DFT results

1. ZrIr4Sn6 (001) (I-42m, No. 121), 14.4 Å thick: DFT-LDA vacuum work function 4.65 eV
2. Mg2PdSn2 (001) (I41/amd, No. 141), 9.8 Å thick: mBEEF (remark: doubtful) N(E) within ~0.2 eV of EF 0.434 states/eV per atom
3. V2GaC MAX phase: MVS N(E) within ~0.4 eV of EF 0.530 states/eV per atom
4. Nb (001) (Cccm, No. 66), 4.8 Å thick: DFT (r2SCAN) mean NN distance 2.632 angstrom, height difference between the highest and lowest nuclei in the film 2.165 angstrom, minimum interatomic distance 2.632 angstrom
5. MgSc4AgZn2 (11-20) (R-3m, No. 166), 7.2 Å thick: hybrid DFT (HSE06) computed band gap 0.00 eV
6. CoTeS, Se substituting for S in a sheet, 1 in 12: DFT (r2SCAN) substitution energy E_sub 0.07 eV
7. SrCa2Ga2 (P4/mbm, No. 127): DFT (PBEsol) (remark: doubtful) N(E) within ~0.2 eV of EF 0.649 states/eV per atom
8. L12 TiIr3, Sc(Ti), 1-in-8 replacement: TM N(E) within ~0.4 eV of EF 0.770 states/eV per atom
9. La2Au4AgGa3 (C222), Li substituting for Au (site 2 of 3), 1 in 12: DFT (PBEsol) N(E) within ~0.4 eV of EF 0.590 states/eV per atom
10. ScAlNb2O8 (Cm), neutral Nb vacancy (5-fold site), 36-atom cell: MS-B86bl total magnetic moment per cell 5 μ_B, highest spin magnetic moment among all atomic sites 1.273 μ_B
11. ordered SrS0.25Se0.75 (P2/c, No. 13), Vac(Sr)^{0} (next to 1 S and 5 Se), 32-atom host supercell, chemical potentials taken from the elemental phases: DFT (PBEsol) energy of formation 7.01 eV
12. BeZn3HgTe5 (P1, No. 1): hybrid DFT (HSE06) computed band gap 2.05 eV
13. Sn2PtS5Se (Cm, No. 8), 2D sheet, 1L nanosheet: HSE06+D3(BJ) computed lowest direct bandgap 2.692 eV
14. Sc4PtAu3 (Pmmm), neutral Sc vacancy (next to 4 Au and 4 Pt), 32-atom cell, from the pure elements: DFT (PBEsol) energy of formation 1.48 eV
15. Hf3Pd2NiGaAl2, film with its surfaces parallel to the (010) planes, ~12 Å thick ({10-10} of the parent hexagonal lattice), outermost Pd replaced by Pt: optB88-vdW vacuum work function 4.46 eV
16. Ni2Cu4Al9 (P-3m1, No. 164), Al(Cu)^{0} (next to 8 Al and 3 Cu), 45-atom host supercell, chemical potentials taken from the elemental phases: OFR2 (remark: doubtful: it includes the strain energy of another functional's geometry) energy of formation 1.98 eV
17. Sc3Ni4Ge2Si2 (Immm), neutral Ge-on-Si antisite, 33-atom cell: DFT (r2SCAN) avg. 1NN radial relaxation around the defect (+ outward, − inward) 0.048 angstrom, max. displacement of host atoms 0.052 angstrom
18. TaV2Mn3 (P4/mmm, No. 123), Va(Mn)^{0} (next to 6 Mn, 4 Ta and 4 V), 24-atom host supercell: DFT (r2SCAN) avg. 1NN radial relaxation around the defect (+ outward, − inward) -0.019 angstrom, max. displacement of host atoms 0.041 angstrom
19. Ni8Cu (110) (I4/mmm, No. 139), 10.4 Å thick: DFT (PBEsol) magnetic moment per atom 0.55 μ_B/atom
20. Ca5In (P4/mmm, No. 123), Mg(In), 1-in-4 replacement: DFT (r2SCAN) average distance from the dopant site to its 8 nearest neighbors 3.370 angstrom, relative change in volume per atom 0.314 %
21. AgZnVO4 (I-4, No. 82): hybrid DFT (HSE06) computed lowest direct bandgap 4.114 eV
22. V8Mo4Cr (C2/m), (110) surface, 7.6 Å film: DFT (r2SCAN) N(E) within ~0.2 eV of EF 1.121 states/eV per atom
23. ordered Hf0.5Ti0.5NiSi (Pmn21, No. 31), Vac(Hf)^{0}, 24-atom host supercell, chemical potentials taken from the elemental phases: DFT (r2SCAN) energy of formation 4.08 eV
24. ordered In0.875Al0.125Sb (P1, No. 1), Mg(In) (site 7 of 7), 1-in-14 replacement: optB86b-vdW (remark: doubtful: it includes the strain energy of another functional's geometry) substitution energy E_sub -0.20 eV